First-principles data

bixbyite indium(III) oxide, pair made of Zn at the In position and Zr at the In position (Zn_In–Zr_In), charge +1, spin 1/2, on the In site with 6 O at a mean 2.19 Å and the In site with 6 O at a mean 2.19 Å, about C1 symmetry, nucleus: In with 6 O at 2.15 to 2.19 Å, 2.17 Å from the atom with the most spin by r2SCAN on HSE06 geometries => quadrupole coupling eQVzz/h of ¹¹⁵In -98.8 MHz, net spin on the atom (in its Voronoi cell) -0.009 electrons